[r2SCAN+rVV10//rev-vdW-DF2] SiH2Cl2* → SiH2Cl* + Cl* on F-precovered, Si-terminated TaSi2(10-12) (15.7 F/nm²), lateral cell area: 1.53 nm² (remark: the same calculation in rev-vdW-DF2 missed its lab check on clean surfaces' barriers; the layer has a lower arrangement that the search missed; the surface itself rearranges; counts from the reactant's rearranged layer; the top may be too high, as its layer is in a higher form than the reactant's; the search may have missed a lower arrangement of the layer; may include a further rebuilding of the surface): energy of the transition state relative to the gas-phase reactant = 2.83 eV
[HSE] ordered In0.25Al0.75P (No. 215), Cr-on-Al substitution (Cr(Al)), atomically ordered alloy (remark: a charge may not be stable; this method missed its lab check): lowest stable charge = -2 e
[HSE06 ΔSCF on r2SCAN+rVV10 geometries] (2×1)-reconstructed bare diamond(100) surface with unbuckled dimers, C atom (in C5H7O2; bonded to 3 H and C; one of 2 alike) of reacted acetylacetone (enol) (split into C5H7O2 (on C) and H (on C)), adsorption density 0.99 nm⁻² (remark: other products may be lower): core-level C 1s binding energy (from the vacuum level of the adsorbate-free surface, calibrated to one measured line) = 290.11 eV, core-level C 1s binding-energy shift (relative to the substrate's own line) = -0.89 eV
[HSE] Si-site Ga near the a-SiO2/a-InGaZnO4 interface, at a depth of 5.7 Å in amorphous SiO2 from interface 2, 4-fold coordinated by O (remark: one site in one model; a metastable level; involves a charge at which the stack's own anions bond to each other; this method missed its lab check; includes rebonding): mass-weighted displacement ΔQ between the charge states (+1/0) = 14.6 amu^½ Å
[r2SCAN+rVV10] LiF(100), ligand transfer F* + CH3OH → OCH3* + HF, which hands OCH3 to a top Li atom (originally bonded to 5 F), A = 1.18 nm² per surface cell: length of the new O-Li bond in the product = 2.03 Å
[r²SCAN] TaN (No. 187), free-standing 1.3 nm thick (0001) film, 9-atomic-layer slab, Ta termination on both surfaces, ordered Cl overlayer adsorbed on the upper one at a coverage of 6.7 atoms/nm², 300 K, current ∥ [11-20] (remark: not checked against measurements; a slightly lower magnetic state may exist; the adsorbed atoms are so close that they probably repel and overlap): ballistic conductance per width (Fermi level shifted by -0.2 eV) = 7.19 G₀/nm, ballistic conductance per width (Fermi level shifted by -0.1 eV) = 6.08 G₀/nm, ballistic conductance per width (Fermi level shifted by +0.1 eV) = 3.77 G₀/nm, ballistic conductance per width (Fermi level shifted by +0.2 eV) = 3.25 G₀/nm
[r2SCAN ΔSCF on HSE06+D3(BJ) geometries] single-layer WSe2 with an amorphous HfO2 overlayer, O atom (bonded to 3 Hf at 2.07 to 2.19 Å; 4.1 Å from the defect's centre; 3.0 Å into the amorphous HfO2 from the interface) at an O vacancy (charge +2; 1.5 Å into the amorphous HfO2 from the interface) in a stack (remark: atoms' shifts narrowly missed their lab check; one small model of the interface; includes a wider rearrangement of the stack): core-level O 1s binding-energy shift (relative to the same atom without the defect) = 0.70 eV
[HSE] HfSiO4 (No. 141), Fe-on-Hf substitution (Fe(Hf)), charge +1, spin 7/2, about C1 symmetry, nucleus: O with 1 Si at 1.63 Å, 1 Fe at 2.03 Å and 1 Hf at 2.13 Å, 2.03 Å from the atom with the most spin: isotropic ¹⁷O hyperfine coupling a = -8.13 MHz, axial ¹⁷O hyperfine coupling b (A∥ = a + 2b) = -2.79 MHz, quadrupole coupling eQVzz/h of ¹⁷O = 3.10 MHz, field-gradient asymmetry η = 0.66, net spin on the atom (in its Voronoi cell) = 0.125 electrons, net s spin on the atom (in its PAW sphere) = 0.007 electrons
[HSE] antiferrodistortive TiSrO3, Re-on-Ti substitution (Re(Ti)), charge 0, spin 3/2, about C4h symmetry, nucleus: Re with 6 O at 1.99 Å, part of the defect and with the most spin (remark: some of the distortion may be the host's own): net spin on the atom (in its Voronoi cell) = 1.957 electrons, net s spin on the atom (in its PAW sphere) = 0.019 electrons, net p spin on the atom (in its PAW sphere) = 0.018 electrons, net d spin on the atom (in its PAW sphere) = 2.035 electrons
[r²SCAN] BN (F-43m), interstitial N, charge 0, D2 but nearly D2d symmetry, local vibrational mode: the highest of 2, mainly a stretch of N-N: harmonic wavenumber = 1712 cm-1, harmonic wavenumber (¹⁵N in place of ¹⁴N at the defect's N) = 1684 cm-1, harmonic wavenumber (¹⁵N in place of ¹⁴N at an N 1.27 Å from the defect's N) = 1684 cm-1
[r2SCAN+rVV10] a shorted capacitor of tetragonal (P4mm) PbZr0.5Ti0.5O3 (001) between TiC(001) electrodes, 16 cation planes thick, ending in (Zr,Ti)O2 below and PbO above, ordered alloy, rock-salt TiC strained to fit the film, abrupt single-domain model, at the bottom electrode (remark: this method missed its lab check; the electrode is strained by up to 7.7%; carriers spilled into the film in r2SCAN+rVV10, so barriers and fields reflect a pinned band edge, not the interface; includes any change in the interface's bonding): change in the electron barrier on polarization switching (pointing away from the electrode minus toward it) = 1.03 eV, effective screening length = 0.064 Å
[r2SCAN + transition-state theory with a kT/h prefactor] an O vacancy near the interface of HfO2/SiO2 on Si0.5Ge0.5(001) strained to Si, 0.3 Å into the Si0.5Ge0.5 from interface 1, the upper (001) face of Si0.5Ge0.5 against SiO2, total charge 0, reaction: Si-Si + HF → Si-F + H-Si (remark: one path at one site in one model; an end point may not be fully relaxed; more than one step, with one saddle converged; not checked against measurements): log10 of the zero-point-corrected reverse rate per second (at 125 °C) = -8.6, log10 of the zero-point-corrected reverse rate per second (at 400 °C) = 0.4
[r2SCAN + harmonic transition-state theory] an O vacancy near the interface of SiO2 on 4H-SiC(11-20), 0.0 Å into the amorphous SiO2 from interface 1, total charge +1, reaction: Si-H-Si → Si-Si + H on a nearby anion (remark: one path at one site in one model; only H's modes are counted; no tunnelling; not checked against measurements): kinetic isotope effect on the forward rate, hydrogen over deuterium (at 125 °C) = 1.9, kinetic isotope effect on the forward rate, hydrogen over deuterium (at 400 °C) = 1.6, kinetic isotope effect on the reverse rate, hydrogen over deuterium (at 125 °C) = 3.8, kinetic isotope effect on the reverse rate, hydrogen over deuterium (at 400 °C) = 2.3
[DD-PBE0 on HSE06 geometries] wurtzite AlN (P63mc), Zr on Al's site next to Zr on Al's site, charge +1, spin 1/2, about Cs symmetry, nucleus: Zr with 4 N at 2.04 to 2.09 Å, part of the defect and with the most spin, mean of 2 alike: net spin on the atom (in its Voronoi cell) = 0.298 electrons
[HISS] H interstitial near the Ge(001) interface with SiO2, 2.4 Å from interface 2 in a-SiO2, bonded to 1 O for q = +1 and to 1 H for q = -1 (remark: one site in one model; the defect moves or rebonds away from this site; its depth differs with its charge; the same calculation in HSE06 missed its lab check): transition level above valence band of Ge (+1/-1) = 0.64 eV
[HSE] 4H-SiC, B-on-Si substitution adjacent to a Cl-on-C substitution (B(Si)–Cl(C)), 4H polytype, charge +1, spin 1/2, on the hexagonal site of C and the quasi-cubic site of Si, about C1 symmetry, nucleus: Si with 4 C at 1.89 to 1.91 Å and 1 Si at 2.64 Å, 2.64 Å from the atom with the most spin (remark: the isotropic part lacks core polarization): isotropic ²⁹Si hyperfine coupling a = -2.08 MHz, axial ²⁹Si hyperfine coupling b (A∥ = a + 2b) = -1.46 MHz
[a collision-limit estimate on r2SCAN-D4//PBE0-D3(BJ) with Lindemann falloff] the gas-phase reaction CH3C(CH3)NCHCH2 → CH3C(CH2)NCHCH2 + H (remark: not checked against measurements): log10 of an upper bound on the rate constant in s⁻¹ (300 °C, in 100 Pa of N2) = -13.8
[rev-vdW-DF2] NiI2 adsorbed on Ni/Si-terminated NiSi(010) (axes b < a < c) (remark: this method missed its lab check): adsorption energy (negative if bound) = -4.43 eV, formation energy (against Ni(s), HI(g) and H2(g)) = -3.55 eV
[LAK on r2SCAN geometries] InGaZnO4:Ti (R3m, 25% substitution on the Zn site, [Ti] = 3.1×10²¹ cm⁻³), layered Ga/Zn ordering, periodically repeated neutral impurities of Cs symmetry, r2SCAN lattice of the pure host crystal, spin-orbit coupling not included (remark: not checked against measurements; another form is close in energy, and other methods may prefer it; the valence band edge is ill-defined): mean energy of the lowest majority-spin Ti d level in the conduction band (above the valence band edge) = 3.19 eV, bottom of the lowest majority-spin Ti d level in the conduction band (above the valence band edge) = 3.05 eV, top of the lowest majority-spin Ti d level in the conduction band (above the valence band edge) = 3.28 eV, filling of the lowest majority-spin Ti d level in the conduction band = 100 %, share on Ti of the lowest majority-spin Ti d level in the conduction band = 84 %
[PBEsol ΔSCF on r2SCAN+rVV10 geometries] pristine Al(111), O atom (in O3Ru; bonded to Ru, and to 2 Al of the surface; one of 2 alike) of reacted RuO4 (split into O3Ru (on Al) and O (on Al)), adsorption density 0.91 nm⁻² (remark: not checked against measurements; other products may be lower): core-level O 1s binding-energy shift (relative to O bonded to Ru in gaseous RuO4, after adding the adsorbate-free surface's work function) = -4.39 eV
[harmonic transition-state theory on r2SCAN+rVV10//rev-vdW-DF2] dissociation of Al(N(CH3)2)3Cl* into Al(N(CH3)2)2Cl* and N(CH3)2* on Al-terminated Ni2Al3(10-11) (remark: the same calculation in rev-vdW-DF2 missed its lab check on barriers): log10 of the forward rate constant in s⁻¹ (200 °C) = 7.5, log10 of the forward rate constant in s⁻¹ (300 °C) = 8.5, log10 of the forward rate constant in s⁻¹ (400 °C) = 9.3, log10 of the backward rate constant in s⁻¹ (300 °C, per site at unit coverages) = -0.9
[HISS] As vacancy near the As-terminated In0.5Ga0.5As(001)/Al2O3 interface, 3.8 Å into the In0.5Ga0.5As from interface 1, the upper As-terminated (001) face of In0.5Ga0.5As against Al2O3, at a site bonded to 2 Ga + 2 In, Fermi level at the VBM of In0.5Ga0.5As, against grey As (remark: one site in one model; includes a wider rearrangement of the stack; not checked against measurements): formation energy (charge +1) = 2.27 eV, formation energy (charge 0) = 3.08 eV
[LAK on r2SCAN geometries] a-Ga2O3, Ga atom (bonded to 5 O; 3.41 Å from the defect) at interstitial H (charge -1; as H on metal; nearest metals Ga at 1.5 Å, Ga at 2.6 Å, Ga at 3.4 Å, Ga at 3.4 Å and Ga at 3.5 Å) (remark: such values missed their lab check; a learned potential made the glass; usually not the lowest form at this charge): quadrupole coupling C_Q of ⁷¹Ga = -20.1 MHz
[r²SCAN] amorphous indium gallium zinc oxide with an atomic ratio of In:Ga:Zn = 3:1:2, In atom (bonded to 5 O and 1 H; to 6 O without the defect; 2.02 Å from the defect) at an O vacancy holding two H (charge 0; as two H on metals; the missing O was bonded to 2 In, 1 Ga and 1 Zn; nearest metals In at 2.0 Å, In at 2.2 Å, Ga at 2.3 Å, Zn at 2.8 Å and Ga at 3.3 Å) (remark: not checked against measurements; a learned potential made the glass; includes a lasting rearrangement of the glass; with the core hole its sign may differ): initial-state In 1s binding-energy shift (relative to its element's mean in the defect-free film) = 0.03 eV, initial-state In 1s binding-energy shift (relative to the same atom without the defect) = 0.27 eV